Computed values

According to PW91, 2H-GaAs(112̄0) (thickness t = 8.0 Å) has an electron affinity (EA) of 3.87 eV. When GaAs (F-43m) is measured, the electron affinity is 4.1 eV.